Simulation summary

vdW-DF3-opt2 predicts that the (1 1 0) facet of Ba2V2O7 (space group C2/m) (6.2 Å thin film) (remark: doubtful: it includes the strain energy of another functional's geometry) has a surface energy σ of 0.6 J/m2. DFT-r2SCAN gives GaAl4Se7 (space group Pmn21) a unit cell dimension a of 15.62 Å, a length of lattice vector b of 6.628 Å and a lattice parameter c of 6.366 Å. DFT-PBEsol gives a neutral Ti vacancy in Ti2WGe2 (space group P4/mbm) (30-atom cell) a near-Fermi-level density of states (DOS, window half-width ≈ 0.4 eV) of 0.486 states/eV per atom. MS-PBEl gives the (0 0 1) facet of CaV2O6 (space group C2/c) (8.3 Å thin film) (remark: doubtful: it includes the strain energy of another functional's geometry) a surface energy σ of 0.5 J/m2. DFT-r2SCAN predicts that Zn_Ti in ZrTiSe4 (space group P2/m) (site fraction 1/4) has a near-Fermi-level density of states (DOS, window half-width ≈ 0.4 eV) of 0.353 states/eV per atom. MACE-MPA-0 (machine-learned potential) predicts that ScURe4 (space group P63mc) has a bulk elastic modulus of 231 GPa. r2SCAN+SOC gives Cu2Ge (space group P4/nmm) an average volume per atom of 14 A^3/atom. DFT-r2SCAN predicts that CdHg2Zn3Se6 (space group Pmm2) has a unit cell dimension a of 4.159 Å, a length of lattice vector b of 4.162 Å, a lattice parameter c of 17.94 Å, a calculated density of 6.326 g cm⁻³, a mean nearest-neighbour distance of 2.532 Å and an average nearest-neighbor distance around Se (CN = 4) of 2.565 Å. DFT-HSE06 gives the (1 0 1) facet of La4YSn3 (space group I4/mcm) (11.1 Å thin film) a calculated energy band gap of 0.0 eV. r2SCAN+rVV10 gives neutral V_Ge (site 3 of 4) in Ge3Si2 (space group I-4m2) (supercell size: 30 atoms) a calculated E_LUMO − E_HOMO of 0.000 eV. DFT-r2SCAN gives neutral Ni_Ge in FeNi6Ge (space group P4/mmm) (supercell size: 32 atoms) a near-Fermi-level density of states (DOS, window half-width ≈ 0.4 eV) of 0.679 states/eV per atom, a spin polarization near EF of -52.96 %, a total spin magnetic moment of the cell of 26.74 μB and a maximum local spin moment of 3.228 μB. DFT-PBEsol predicts that B_C in HgCoC4N4Se4 (space group I-4) (x_B = 12.5%) has a total spin magnetic moment of the cell of 7 μB and a maximum local spin moment of 2.405 μB. mBEEF predicts that FePtPdCu (space group I-4m2) has a near-Fermi-level density of states (DOS, window half-width ≈ 0.4 eV) of 0.427 states/eV per atom, a spin polarization near EF of -38.03 % and a maximum local spin moment of 3.411 μB. DFT-PBEsol gives Mg6PtGa2 (space group P-62m) a near-Fermi-level density of states (DOS, window half-width ≈ 0.4 eV) of 0.351 states/eV per atom. HISS gives the (1 0 1) facet of Fe5Ir (space group P4/mmm) (10.7 Å thin film) a magnetization M of 2.7 μB/atom. DFT (LDA) predicts that Rh2Sn (space group Pnma) has a near-Fermi-level density of states (DOS, window half-width ≈ 0.4 eV) of 0.746 states/eV per atom.